Compound	Symmetry	Method	Heat of formation [eV per atom]	measured
Al₂MgTe₄	I4̄	r2SCAN+rVV10	-0.69	-
RbLuZnF6	Pnma	PBE0	-3.39	-
Mo₂O	I4₁/amd	DFT-r2SCAN	-0.53	-
TcTiN	P4/mmm	DFT-r2SCAN	-1.28	-
Fe₂BaGe₂	I4/mmm	DFT-r2SCAN	-0.23	-
PdCoNiAgO₄	P2/m	DFT-r2SCAN	-0.92	-
NbO₂	P2₁/c	r2SCAN+rVV10	-2.82	NbO2 (I): formation enthalpy -2.7464 eV/atom (single crystal, 298.15 K, oxygen bomb calorimetry)
GeSi₇	P4̄3m	DFT-r2SCAN	0.00	-